Calculated properties

| formula | symmetry | system | functional | remark | me* [m₀] | observed |
|---|---|---|---|---|---|---|
| rhombohedral BaAl2HfO6 | R32 | - | PBEsol | - | 0.52 | - |
| h-BN | P63/mmc | -2.4% uniaxial strain along [1-100], other dimensions held | SCAN | - | 0.54 | - |
| hexagonal NaInGeS4 | P6_3 | at 4 GPa | PBE | - | 0.17 | - |
| monoclinic La2ScInO6 | P2_1/c | - | vdW-DF-C09 | - | 0.83 | - |
| trigonal TiSi3C4 | P3m1 | - | GFN1-xTB (tight binding) | - | 1.78 | - |
| hexagonal Sc5GaN6 | P-6m2 | - | r2SCAN | - | 0.56 | - |
| ScY2Al3N6 | P3m1 | - | r2SCAN | doubtful | 1.31 | - |
| orthorhombic Li4ZrS3O | Cmc2_1 | - | PBE | doubtful | 1.79 | - |
| Lu2Si2O7 | C2/m | - | SCAN | - | 0.47 | - |
| orthorhombic HfZrTi2O8 | Cmm2 | +1% uniaxial strain along [100] | AM05 | doubtful: the result may have an error that comes from the set-up or the analysis | 1.72 | - |
| tetragonal CdSc2S4 | I-4 | - | WC | - | 1.38 | - |
| GaB7N8 | Imm2 | at 1.5 GPa | rev-vdW-DF2 | - | 0.51 | - |
| AuI | P42/ncm | - | PBE+D3(BJ) | - | 0.50 | - |
| orthorhombic Pb3HfZr2S9 | Cmmm | on the lattice of Pb3HfTi2S9 | PBEsol | doubtful | 0.23 | - |
| tetragonal NaInTe2 | I4/mcm | at 2 GPa | r2SCAN | - | 0.23 | - |
| Ba2YCu5S6 | C2/m | +0.75% biaxial strain in the (100) plane | PBE | - | 0.58 | - |
| LaYAl2O6 | I-42m | - | PBEsol | - | 0.64 | - |
| monoclinic Ga3ScO6 | Cm | -3.6% biaxial strain in the (001) plane, other dimensions held | PBE | - | 0.32 | - |
| hexagonal Y5GaN6 | P-6m2 | - | r2SCAN | - | 0.39 | - |
| Mg4ZnO5 | I4/m | - | PBE | - | 0.32 | - |
| trigonal ZrSiC2 | P3m1 | - | PBEsol | - | 0.68 | - |
| tetragonal InGa4N5 | I-4m2 | - | revPBE+D3(BJ) | - | 0.11 | - |
| monoclinic ZrPtS2Se2 | P2/m | - | rev-vdW-DF2 | - | 0.44 | - |
| tetragonal Li4ZrTiSi2O10 | P4mm | - | PBEsol | - | 1.87 | - |
| orthorhombic Zr3TiSe8 | Pmm2 | - | PBEsol | doubtful: the gap is so narrow that the bands may be inverted | 1.15 | - |
| trigonal B3NPAs | P3m1 | - | LDA | doubtful | 0.42 | - |
| trigonal Cu2InAlO4 | P312 | - | revPBE+D3 | - | 0.49 | - |
| anti-K2NiF4-type Ca4P2O | - | +2.25% biaxial strain in the (110) plane, other dimensions held | GLLB-SC | - | 0.35 | - |
| rhombohedral Al4C3 | - | -1.5% biaxial strain in the (0001) plane | LDA | - | 0.34 | - |
| MnI2 | - | 2D sheet, +1% uniaxial strain along a shortest lattice vector | PBE | doubtful | 0.97 | - |
| tetragonal SnO2 | I4/m | -1.6% uniaxial strain along [001] | PBE | - | 0.31 | unstrained SnO2 (P42/mnm): electron mass 0.3 m_e (density-of-states) |
| orthorhombic GaAlPSb | Pmm2 | - | revPBE | - | 0.16 | - |